Simulation summary

amorphous InGaZnO4 with a low mass density of 4.75 g cm⁻³, O atom (bonded to 1 In, 1 Ga and 1 Zn; 3.21 Å from the defect) at an O vacancy (charge +2; the missing O was bonded to 3 In and 1 Ga; nearest metals In at 2.4 Å, In at 2.6 Å, Ga at 2.7 Å, In at 3.0 Å and Zn at 3.6 Å)
functional: LAK on r²SCAN geometries
remark: such values missed their lab check; a learned potential made the glass; the structure isn't a minimum in HSE06; includes a lasting rearrangement of the glass
¹⁷O NMR quadrupolar coupling parameter C_Q: 4.94 MHz